When Ba3GeBr2 [Immm] is calculated with r²SCAN+rVV10, the net magnetic moment μ is 0.00 μ_B/atom.
When Li$_3$Sc(BO$_3$)$_2$ [P$\bar{1}$, triclinic] is calculated with PBEsol, the net magnetic moment μ is 0.00 μ_B/atom.